DFT results

Task: estimate the r²SCAN+rVV10 result for rutile TiO₂ with 1 Mg_Ti and 1 V_O per 8-f.u. cell (fully strained (110) epilayer on RuO₂, lowest-energy configuration sampled, SG P1, axes as in ideal rutile, a ≤ b) (remark: not checked against measurements; for one orientation of the dopants; the cell is polar, so this may be a frozen ferroelectric's response; undoped rutile TiO2 comes out much too soft; includes local shifts around the defects).
Answer: ionic polarization from formal charges 21.4 μC/cm²

Task: estimate the LDA result for a rutile cell of 16 TiO₂ formula units with substitution of 1 Al for Ti and 1 F for O (most stable configuration found, cell and ions fully relaxed, Cm symmetry, ideal rutile axes (a ≤ b)) (remark: not checked against measurements; the cell is polar, so this may be a frozen ferroelectric's response; undoped rutile TiO2 comes out much too soft; includes local shifts around the defects).
Answer: ionic polarization from formal charges 4.1 μC/cm²

Q: What does r²SCAN+rVV10 give for SrTiO₃ in the perovskite structure with 1 La and 1 Al substituting for Sr and Ti, respectively, per 4 f.u. (minimum-energy configuration among those tried, (001) film, biaxial strain ε_∥ = +3%, SG P1, a_pc ≤ b_pc) (remark: not checked against measurements; for one orientation of the dopants; the cell is polar, so this may be a frozen ferroelectric's response; omits the quantum motion that keeps real SrTiO3 non-polar; includes local shifts around the defects)?
A: The ionic polarization from formal charges is 16.4 μC/cm².

Q: What does LDA give for perovskite SrTiO3 with 1 Zr for Ti in 4 formula units (stress-free, space group P1, pseudocubic axes a ≤ b ≤ c) (remark: not checked against measurements; the cell is polar, so this may be a frozen ferroelectric's response; omits the quantum motion that keeps real SrTiO3 non-polar; includes local shifts around the defects)?
A: The ionic polarization from formal charges is 9.9 μC/cm².

Q: What does r²SCAN+rVV10 give for a (111) SrTiO₃/CaZrO₃ perovskite SL (3 and 1 cation planes in turn, stress-free, space group R3, pseudocubic axes a ≤ b ≤ c) (remark: not checked against measurements; the cell is polar, so this may be a frozen ferroelectric's response; omits the quantum motion that keeps real SrTiO3 non-polar)?
A: The ionic polarization from formal charges is 19.7 μC/cm².

Task: estimate the PBEsol result for perovskite SrTiO₃ with 2 La substituting for Sr and 1 Sr vacancy per 4 formula units (lowest arrangement found, stress-free, space group Amm2, pseudocubic axes a ≤ b ≤ c) (remark: not checked against measurements; the cell is polar, so this may be a frozen ferroelectric's response; omits the quantum motion that keeps real SrTiO3 non-polar; includes local shifts around the defects).
Answer: ionic polarization from formal charges 8.9 μC/cm²

Q: What does PBEsol give for a rutile TiO₂ supercell (8 formula units) with 1 Zn and 2 Ta substituting for Ti atoms (most stable arrangement identified, unstressed, Imm2 (No. 44), ideal rutile frame with a ≤ b) (remark: not checked against measurements; functionals disagree on whether it's polar; the cell is polar, so this may be a frozen ferroelectric's response; undoped rutile TiO2 comes out much too soft; includes local shifts around the defects)?
A: The ionic polarization from formal charges is 7.3 μC/cm².

Q: What does r²SCAN+rVV10 give for SrTiO₃ perovskite ((111) epilayer with -1% biaxial strain, sp. gr. C2/c, pseudocubic a ≤ b ≤ c) (remark: not checked against measurements; functionals disagree on whether it's polar; the soft mode is very sensitive to the pseudopotentials; its symmetry isn't settled; omits the quantum motion that keeps real SrTiO3 non-polar)?
A: The ionic polarization from formal charges is 0.0 μC/cm².

Task: estimate the r²SCAN+rVV10 result for a rutile TiO₂/ZrO₂ (100) superlattice (alternating slabs of 1 and 3 cation planes, no applied stress, P2, directions indexed on the ideal rutile cell) (remark: not checked against measurements; the cell is polar, so this may be a frozen ferroelectric's response; undoped rutile TiO2 comes out much too soft).
Answer: ionic polarization from formal charges 13.6 μC/cm²

Task: estimate the PBEsol result for a TiO₂/ZrO₂ superlattice (anatase structure, (001) orientation) (3 and 1 cation planes in turn, stress-free, space group C2, the ideal anatase cell's axes a ≤ b) (remark: not checked against measurements; the cell is polar, so this may be a frozen ferroelectric's response).
Answer: ionic polarization from formal charges 4.2 μC/cm²

Task: estimate the r²SCAN+rVV10 result for a perovskite cell of 8 BaTiO₃ units with 2 of its titanium atoms replaced by tin (single SQS realization, lattice and atoms fully relaxed at zero pressure, Cm, axes a_pc ≤ b_pc ≤ c_pc) (remark: not checked against measurements; the cell is polar, so this may be a frozen ferroelectric's response; includes local shifts around the defects).
Answer: ionic polarization from formal charges 18.1 μC/cm²

Task: estimate the PBEsol result for rutile TiO₂ with 1 Ba_Ti and 1 V_O per 16-f.u. cell (space group P1, lowest-energy configuration sampled, fully relaxed at zero pressure, a ≤ b in the parent rutile frame) (remark: not checked against measurements; the rutile cell is partly reconstructed; the rutile cell can't hold a distortion that may lower it; the cell is polar, so this may be a frozen ferroelectric's response; undoped rutile TiO2 comes out much too soft; includes local shifts around the defects).
Answer: ionic polarization from formal charges 38.9 μC/cm²

Q: What does PBEsol give for rutile TiO₂ with 5 Ti replaced by Zr in a supercell of 8 formula units (one fully relaxed SQS cell, Imm2, axes of the ideal rutile cell, a ≤ b) (remark: not checked against measurements; the cell is polar, so this may be a frozen ferroelectric's response; undoped rutile TiO2 comes out much too soft; includes local shifts around the defects)?
A: The ionic polarization from formal charges is 12.3 μC/cm².

Q: What does LDA give for a perovskite cell of 8 SrTiO₃ units with 2 of its strontium atoms replaced by calcium (orthorhombic Pmm2, single special quasirandom structure, stress-free, pseudocubic axes a ≤ b ≤ c) (remark: not checked against measurements; the perovskite cell's tilts and polarity may come from its cation order; the cell is polar, so this may be a frozen ferroelectric's response; omits the quantum motion that keeps real SrTiO3 non-polar; includes local shifts around the defects)?
A: The ionic polarization from formal charges is 13.2 μC/cm².

Q: What does LDA give for a perovskite cell of 4 SrTiO₃ units with 1 of its titanium atoms replaced by hafnium ((110) film, +2% epitaxial strain, P1 structure, pseudocubic cell with a ≤ b) (remark: not checked against measurements; for one orientation of the dopants; the cell is polar, so this may be a frozen ferroelectric's response; omits the quantum motion that keeps real SrTiO3 non-polar; includes local shifts around the defects)?
A: The ionic polarization from formal charges is 13.7 μC/cm².

Q: What does r²SCAN+rVV10 give for RP-phase Sr₂TiO₄ ((001) film at +3% biaxial strain, space group Fmm2, the ideal Ruddlesden-Popper cell's axes a ≤ b) (remark: not checked against measurements; functionals give different space groups; the cell is polar, so this may be a frozen ferroelectric's response)?
A: The ionic polarization from formal charges is 13.2 μC/cm².